Simulation summary

Within HSE06 on r²SCAN geometries, an O atom (neighbours Zn at 1.94 Å (which has 5 O), Zn at 1.95 Å (4 O), In at 2.08 Å (4 O); 3.11 Å from the defect) at an O vacancy holding one H (charge 0; as H on metal; the missing O was bonded to 1 In, 1 Ga and 1 Zn; nearest metals Ga at 1.8 Å, In at 2.0 Å, Zn at 2.5 Å, Zn at 2.8 Å and Ga at 3.6 Å) in amorphous InGaZnO4 (remark: a learned potential made the glass; it may ionize in a larger cell; this form is never the stable one in HSE06) is found to have a s-projected atomic spin population (PAW sphere) of 0.008 electrons and a np↑ − np↓ within the atomic PAW sphere of 0.091 electrons.